Compound  Space group  System  Method  Computed largest gap near E_F [eV]  Computed highest occupied to lowest unoccupied eigenvalue gap [eV]
GaIn2Se3  C2/m, #12  neutral Ga-site vacancy, 36-atom simulation cell  rVV10  0.418  0.044